Al8C3N4 (R-3m, no. 166), Br_N (site 2 of 2), 8.33% Br by r2SCAN-L → density of states within about 0.4 eV of the Fermi energy 0.073 states/eV per atom